Zn$_8$Pt$_4$Ca (space group I4/mmm, No. 139)
functional: r²SCAN
principal component of the electric field gradient at the platinum site: -19.3 ×10²¹ V/m²
Pt quadrupolar asymmetry parameter η$_Q$: 0.08

Au$_2$RhY$_5$ (space group Pbam, No. 55)
functional: r²SCAN
principal component of the electric field gradient at the gold site: -27.6 ×10²¹ V/m²
Au quadrupolar asymmetry parameter η$_Q$: 0.43
absolute value of eQV_zz/h at the gold nucleus: 365 MHz
highest ν$_{NQR}$(Au): 188 MHz